Computed values

DFT-PBEsol gives H diffusion along the Σ7 (21-30)[0001] symmetric tilt grain boundary in hcp Ru (remark: the same calculation in r2SCAN missed its lab check) a hydrogen interstitial migration energy in the [0001] direction of 0.20 eV and a hydrogen interstitial migration energy in the [4-510] direction of 1.07 eV. DFT-PBEsol predicts that H diffusion along the coincidence interface of Ru(0001) with N-terminated WC-type TaN(0001) (matched at 16:13 surface cells, rotated by 13.9°, TaN strained by 2.2% and 2.2%) (remark: the same calculation in r2SCAN missed its lab check; an idealized interface) has a hydrogen interstitial migration energy in the [2-1-10] direction of 0.74 eV and a hydrogen interstitial migration energy in the [01-10] direction of 0.74 eV.